Simulation summary

| Crystal | Symmetry | System | Method | Remark | Result |
|---|---|---|---|---|---|
| 2H-aluminium nitride | - | Sb replacing N (Sb_N), charge +2, spin 1, about Cs symmetry, nucleus: Sb with 4 Al at 2.44 to 2.56 Å, part of the defect and with the most spin | HSE | - | quadrupole coupling eQVzz/h of ¹²¹Sb 822 MHz; field-gradient asymmetry η 0.07; net spin on the atom (in its Voronoi cell) 0.879 electrons; net s spin on the atom (in its PAW sphere) 0.017 electrons; net p spin on the atom (in its PAW sphere) 0.663 electrons; net d spin on the atom (in its PAW sphere) 0.006 electrons |
| rutile TiO2 supercell (16 formula units) with 1 Gd substituting for Ti and 1 F for O | - | lowest arrangement found, stress-free, space group Cm, the ideal rutile cell's axes a ≤ b | r2SCAN+rVV10 | this method missed its lab check; the rutile cell can't hold a distortion that may lower it; the cell is polar, so this may be a frozen ferroelectric's response; undoped rutile TiO2 comes out much too soft | soft-mode frequency along a 83 cm-1; soft-mode frequency along b 83 cm-1; soft-mode frequency along c 65 cm-1; soft-mode share of the ionic permittivity along a 0.16; soft-mode share of the ionic permittivity along b 0.14; soft-mode share of the ionic permittivity along c 0.39 |
| breaking of the Ge-O bond in a cluster model of GeO, Ge(OH)-OGeOH, on reaction with HF in the aqueous phase | - | 3 further explicit waters, etchant at 1 mol/L, associative path | ωB97M-V/SMD//B3LYP-D4 | this method missed its lab check; rough, as its top isn't a saddle | Gibbs energy barrier at 25 °C (largest rise from the reactants or any minimum reached first) 26.8 kJ/mol; log10 of the Eyring rate per bond in s⁻¹ (25 °C, 1 mol/L of etchant) 8.1; log10 of the second-order Eyring rate constant per bond in L mol⁻¹ s⁻¹ (25 °C, dilute limit) 8.1 |
| amorphous In-Ga oxide (In:Ga = 3:1) | - | O atom (bonded to 2 In and 1 Ga; 2.78 Å from the defect) at an O vacancy holding two H (charge 0; as two H on metals; the missing O was bonded to 2 In and 2 Ga; nearest metals Ga at 1.8 Å, In at 2.3 Å, Ga at 2.5 Å, In at 2.6 Å and Ga at 3.5 Å) | r²SCAN | such values missed their lab check; a learned potential made the glass | quadrupole coupling C_Q of ¹⁷O 4.87 MHz; field-gradient asymmetry η 0.14 |
| amorphous InGaZnO4 | - | In atom (neighbours O at 2.08, 2.10, 2.23, 2.26 and 2.28 Å; nearest metal Zn at 3.03 Å; 6.22 Å from the defect) at an O vacancy holding one H (charge 0; as H on metal; the missing O was bonded to 1 Ga and 2 Zn; nearest metals Ga at 1.9 Å, Zn at 1.9 Å, Zn at 2.2 Å, Zn at 3.4 Å and Ga at 3.8 Å) | HSE06 on r2SCAN geometries | a learned potential made the glass; it may ionize in a larger cell; this form is never the stable one in HSE06 | net s spin on the atom (in its PAW sphere) 0.002 electrons; net p spin on the atom (in its PAW sphere) 0.000 electrons; net d spin on the atom (in its PAW sphere) 0.000 electrons |
| (0001) face of bare cobalt | - | ordered monolayer of the phosphonic acid C10H6F17O3P (R-PO(OH)2 → RPO3H* + ½ H2, R = 1H,1H,2H,2H-perfluorodecyl), 2.72 molecules per nm², 1 per cell | rev-vdW-DF2 | this kind of calculation missed its lab check; such changes were mostly too negative | change in work function on coating -0.80 eV |
| antiferrodistortive strontium titanium oxide | - | Ru replacing Ti (Ru_Ti), charge +1, spin 3/2, about C1 symmetry, nucleus: Sr with 12 O at 2.66 to 2.85 Å, 3.4 Å from the atom with the most spin, mean of 3 alike | HSE | some of the distortion may be the host's own; the isotropic part lacks core polarization | principal ⁸⁷Sr hyperfine value (smallest in size) -0.33 MHz; principal ⁸⁷Sr hyperfine value (middle in size) -0.35 MHz; principal ⁸⁷Sr hyperfine value (largest in size) -0.70 MHz |
| the aqueous cleavage of the Si-O bond of Si(CH3)(OH)2-OSiH3 (a cluster model of a low-k organosilicate) by acid hydrolysis with H3O⁺ | - | 2 further explicit waters, etchant at 1 mol/L, associative path | PBE0-D3(BJ)/SMD//B3LYP-D4 | this method missed its lab check; probably too high, as the hydronium must stay beside the bond | Gibbs energy of the reactant complex relative to the separated reactants (25 °C) 14.3 kJ/mol; Gibbs energy of the first transition state relative to the separated reactants (Si-O forms and H transfer, 25 °C) 84.5 kJ/mol; Gibbs energy of the intermediate relative to the separated reactants (adduct, 25 °C) 77.2 kJ/mol; Gibbs energy of the second transition state relative to the separated reactants (Si-O breaks and H transfer, 25 °C) 88.5 kJ/mol; Gibbs energy of the product complex relative to the separated reactants (25 °C) 41.1 kJ/mol |
| clean wurtzite ZnO(10-10) | - | ordered monolayer of the amine C4H11N (R-NH2 → RNH2*, R = butyl), 3.98 molecules per nm², 2 per cell | rev-vdW-DF2 | not checked against measurements | reaction energy per molecule (from the uncoated surface and the gas, negative if favourable) -1.62 eV; reaction energy per area (from the uncoated surface and the gas, negative if favourable) -6.4 eV/nm² |
| MgZnO2 (Pmc21) with W on 3.12% of the Mg sites (6.6×10²⁰ cm⁻³) | - | ordered alloy, periodic array of neutral dopants, at the undoped r2SCAN lattice, site symmetry m | r²SCAN | not checked against measurements; another form is close in energy, and other methods may prefer it | mean nearest-neighbor distance of W 2.020 Å; shortest nearest-neighbor distance of W 1.941 Å; longest nearest-neighbor distance of W 2.255 Å; displacement of W from the lattice site 0.36 Å; magnetic moment per dopant 2.82 μB; mean nearest-neighbor distance of the replaced atom in the undoped host 1.964 Å |
| wurtzite gallium mononitride | P63mc | Si interstitial (Si_i), charge +4 | r2SCAN + T-matrix | not checked against measurements; the defect's scattering is probably a little low; a charged defect's resonance can depend on the cell's size | lowest resonant phonon-scattering frequency (sharp or broad, from the scattering phase shifts) 2.4 THz |
| SnS2 | P-3m1 | cleavage on the (10-10) plane, 1T polytype, cut between atomic planes 1.06 Å apart, with S outermost on both sides | r2SCAN+rVV10 | - | traction (at a rigid opening of 0.15 Å) 7.12 GPa; traction (at a rigid opening of 0.3 Å) 10.9 GPa; traction (at a rigid opening of 0.45 Å) 12.3 GPa; traction (at a rigid opening of 0.51 Å) 12.4 GPa; traction (at a rigid opening of 0.6 Å) 12.2 GPa; traction (at a rigid opening of 0.8 Å) 10.8 GPa |
| reactant complex of the gas-phase ligand exchange Ti(CH3)2Cp2 + AlCl3 → Ti(CH3)2CpCl + AlCpCl2 | - | singlet | PBE0-D3(BJ)//ωB97X-D3(BJ) | not checked against measurements | enthalpy at 298 K relative to the separated reactants -102.5 kJ/mol |
| Ir(111) with a quarter monolayer of O adsorbed at fcc hollows in a (2×2) pattern | - | Cl atom (bonded to Al, and to Ir of the surface) of intact adsorbed AlMeCl2, coverage 0.98 per nm² | PBEsol ΔSCF on r2SCAN+rVV10 geometries | not checked against measurements; at best metastable, as a reacted form is lower | core-level Cl 2p3/2 binding-energy shift (relative to Cl bonded to Al in gaseous AlMeCl2, after adding the adsorbate-free surface's work function) -1.72 eV |
| α-quartz germanium oxide | - | P–N complex (P_Ge–N_O), charge 0, C1 symmetry, local vibrational mode: the 2nd highest of 7 | r²SCAN | its lab check passed, but had no case like this; may lie within the host's longitudinal optical band | harmonic wavenumber 1011 cm-1; harmonic wavenumber (¹⁵N in place of ¹⁴N at the defect's N) 1010 cm-1 |
| tetragonal P4mm PbZr0.5Ti0.5O3(001) slab between two Co-terminated CoAl(001) contacts held at the same potential | - | 17 cation planes thick, ending in PbO, ordered alloy, CsCl-type CoAl strained to fit the film, abrupt single-domain model | spin-polarized r2SCAN+rVV10 on geometries relaxed without spin | the same calculation in HSE06 missed its lab check; sensitive to spin | electron barrier (interface that the polarization points away from) 0.81 eV; electron barrier (interface that the polarization points toward) 0.55 eV; hole barrier (interface that the polarization points away from) 2.00 eV; hole barrier (interface that the polarization points toward) 2.25 eV |
| HfO2(-111) (monoclinic, clean surface) | - | recoil ejection of Hf from the surface, kick 50° from the outward normal at a random open azimuth to the Hf atom, which has 6 Hf-O bonds to the surface and lies 0.91 Å below the highest atom, 1.31 nm² cell at 0 K, one trajectory after a recoil of 37.87 eV, the departing fragment being the kicked atoms with any ligands that hung on them, less any that have broken away | r2SCAN molecular dynamics | - | force pulling the departing fragment back (at 113.16 fs) 6.49 eV/Å; force pulling the departing fragment back (at 141.49 fs) 0.97 eV/Å; force pulling the departing fragment back (at 176.2 fs) -1.29 eV/Å; force pulling the departing fragment back (at 205.92 fs) 0.92 eV/Å |
| an adatom of Ni on free-standing monolayer MoS2 (2H) under 2% biaxial tension | - | - | HSE | not checked against measurements | binding energy of the free neutral atom to the sheet (positive if bound) 1.96 eV |
| interstitial hydrogen in amorphous indium hafnium oxide (In:Hf = 5:1) | - | - | HSE | a learned potential made the glass; not checked against measurements; in r2SCAN it would probably ionise first at some sites | standard deviation over sites of the lowest single-hop barrier (charge -1, H moves among the metals) 0.36 eV |
| AlN (wurtzite), Mg content 8.33% and Ge content 8.33% of cation sites | - | stress-free, one quasi-random Al40Mg4Ge4N48 cell, uniform polarization reversal through the layered hexagonal structure | GGA-PBEsol | not checked against measurements | switching barrier 196.7 meV per formula unit; energy of the reversed state relative to the start, with the dopants left in place 2.2 meV per formula unit; spontaneous polarization (half the charge switched along c) 133.0 μC/cm² |
| amorphous In-Ga-Zn-O (In:Ga:Zn = 3:1:2) | - | O atom (neighbours Zn at 1.95 Å (which has 4 O), In at 2.13 Å (5 O), In at 2.16 Å (5 O), In at 2.17 Å (6 O); 2.59 Å from the defect) at an O vacancy (charge 0; the missing O was bonded to 4 In; nearest metals In at 2.0 Å, In at 2.1 Å, In at 2.2 Å, In at 2.6 Å and Ga at 3.5 Å) | r2SCAN ΔSCF | not checked against measurements; a learned potential made the glass; includes a lasting rearrangement of the glass | core-level O 1s binding-energy shift (relative to its element's mean in the defect-free film) 0.07 eV |
| hexagonal SiC (carborundum) | P63mc | Cr on Si's site at the threading edge (a-type) dislocation, 4H polytype, Burgers vector 1/3⟨11-20⟩, line along [0001], glide plane (1-100), lowest core structure found, one defect per 10.1 Å of line | r²SCAN | this method missed its lab check in Si; may not be converged with the cell's size; a better reconstructed core would probably bind less | binding energy to the dislocation (positive if they attract, Fermi level at mid-gap, charge -1 at the core and 0 in the bulk) 2.27 eV; binding energy to the dislocation (positive if they attract, charge 0) 2.10 eV; binding energy to the dislocation (positive if they attract, charge -1) 3.15 eV |
| clean Si(001)-2×1 | - | reaction AsH2C(CH3)3(g) → AsHC(CH3)3* + H* (dissociative adsorption) at neighbouring atoms of two dimers in one row (bare Si and bare Si), 2.36 nm² cell | r2SCAN+rVV10 | this method missed its lab check on barriers; the path was followed in a higher electronic state | activation barrier (from the adsorbed state) 0.41 eV |
| tetragonal polymorph of ZrO2 (P42/nmc) | - | clamped to the polar phase's (011) plane at +3% biaxial strain, in its own lowest orientation | r2SCAN+rVV10 | this method missed its lab check; the tetragonal cell is distorted, and is tetragonal only on average | energy relative to the polar Pca21 film 30.3 meV per formula unit |
| lone Ta adatom on 3% biaxially compressed W(110) | - | - | transition-state theory on PBEsol with r2SCAN+rVV10's prefactor | not checked against measurements | rate per path of hopping in the easiest direction (25 °C) 1.5 s⁻¹; rate per path of hopping in the easiest direction (100 °C) 380 s⁻¹; rate per path of hopping in the easiest direction (250 °C) 220000 s⁻¹; rate per path of hopping in the easiest direction (400 °C) 7.2e+06 s⁻¹ |
| Cl-substituted ZnSe (F-43m, 3.12% Cl occupancy on the Se site, 6.9×10²⁰ cm⁻³) | - | periodic array of neutral dopants, at the undoped r2SCAN lattice, no spin-orbit coupling | LAK on r2SCAN geometries | the same calculation in HSE06 missed its lab check; the sampled k-points may miss some valleys | Fermi level above the valence band edge 3.308 eV; rise of the absorption edge 1.109 eV; optical effective mass of the electrons 0.417 m_e; unscreened plasma energy 1.51 eV |
| a single Co adatom on Ru(0001) under 1.5% of biaxial compression | - | - | transition-state theory on r2SCAN+rVV10 | not checked against measurements | rate per path of hopping in the easiest direction (25 °C) 4.1e+09 s⁻¹; rate per path of hopping in the easiest direction (100 °C) 1.5e+10 s⁻¹; rate per path of hopping in the easiest direction (250 °C) 6.4e+10 s⁻¹ |
| (01-12) surface of α-AlF3 at its hexacoordinate site | - | reaction Al* + 3 F* + CH3CN(g) → Al vacancy + AlF3(CH3CN)(g) at a top Al atom (originally bonded to 6 F), 1.92 nm² cell | r2SCAN+rVV10 | not checked against measurements | overall reaction energy per atom removed 4.26 eV |
| layered hexagonal (held flat) AlN with C on 2.08% of the anion sites and O on 2.08% of the anion sites | - | stress-free, Al48CN46O cell | r2SCAN+rVV10 | - | effective coordination number of Al 4.7; mean bond length of Al 1.944 Å; effective coordination number of N 4.7; mean bond length of N 1.944 Å; effective coordination number of C 5.0; mean bond length of C 1.922 Å |
| Ta(OH)2Cl3 + H2O → Ta(OH)3Cl2 + HCl (gas-phase protonolysis) | - | - | CCSD(T)//ωB97X-D3(BJ) | the same calculation in ωB97M-V missed its lab check on activation energies; its basis overbinds saddles with such heavy atoms, so the barrier is probably too low | activation enthalpy at 298 K (from separated reactants, singlet path) -0.4 kJ/mol |
| zinc-blende indium monophosphide | F-43m | Cr replacing In (Cr_In), neutral, 3 unpaired electrons | HSE06 (partly with r2SCAN force constants) + T-matrix and Boltzmann transport | the same calculation in r2SCAN missed its lab check; leaves out scattering by the defect's spin or reorientation; rough, as its electronic state depends on the k-points; rough, as an atom is too loosely held to be harmonic | lattice thermal conductivity at 300 K (1e17 defects/cm³) 69.9 W/(m K); lattice thermal conductivity at 300 K (1e18 defects/cm³) 61.4 W/(m K); lattice thermal conductivity at 300 K (1e19 defects/cm³) 35.9 W/(m K); lattice thermal conductivity at 300 K (1e20 defects/cm³) 10.3 W/(m K) |
| zirconium interstitial in amorphous Ru46W28N26 | - | relaxed from the largest voids, mean over sites | r²SCAN | a learned potential made the glass | Bader charge of Zr (at rest) 1.97 e; Bader volume of Zr (at rest) 11.8 Å³; magnetic moment of Zr (at rest) 0 μB; distance from Zr to its nearest atom (at rest) 2.18 Å |